At the r2SCAN level, strontium metavanadate [P-31m] shows an E_form of -2.8 eV per atom.
According to MACE-MPA-0 (machine-learned potential), Ca2Ag8BiSb [P-4m2] (+2.25% shear strain between [100] and [001]) has an E(ε) − E(0) of 0.764 meV/atom and a shearing stress (τ) of 0.493 GPa.
According to PBEsol, PtPd2Al intermetallic [Fmmm] (-2% uniaxial strain along [100]) has an average DOS within approximately ±0.2 eV of the Fermi level of 0.603 states/eV per atom, an E(ε) − E(0) of 0.684 meV/atom and a uniaxial normal stress (compression negative) of -0.751 GPa.
According to PBEsol, MnAu9Co2 intermetallic [P4/mmm] has a crystallographic density Dx of 16.96 g/cm3, an average distance from each atom to its closest neighbor of 2.788 Å, a lattice parameter along the a axis of 4.045 Å, a lattice constant c of 11.65 Å and an average distance from the Co site to its 12 nearest neighbors of 2.811 Å.
According to rVV10, In2Ge3S3Te3 [R3m] has a V/N of 27 Å³/atom.
According to PBEsol, CrRuIrGa intermetallic [R3m] (+2% uniaxial strain along [1-100], other dimensions held) has a net spin moment of 0.0 μB per atom.
According to r2SCAN, RhCo4Ga5 intermetallic [P4/mmm] (-1% uniaxial strain along [001]) has an average DOS within approximately ±0.2 eV of the Fermi level of 0.372 states/eV per atom, a spin polarization P close to the Fermi level of 34.09 % and a largest atomic spin magnetic moment of 0.588 Bohr magnetons.
At the GW (G0W0 from r²SCAN) level, K4AuI2Cl [Cmmm] shows a theoretical band gap Eg of 5.2 eV.
At the TASK level, ordered Mg0.5Zn0.5Se [R3m] (+2.4% biaxial strain in the (10-10) plane) shows a mh* (harmonic average over directions) of 0.517 mₑ.
According to r2SCAN, Co4P6N12S [I-43m] (remark: not the ground state) has a net spin moment of 0.5 μB per atom.
At the r2SCAN level, Pb3Zn5S6Te2 [P3m1] shows a V/N of 27 Å³/atom.
At the PBEsol level, YAlTa2O8 [P2] shows an E_form of -3.1 eV per atom.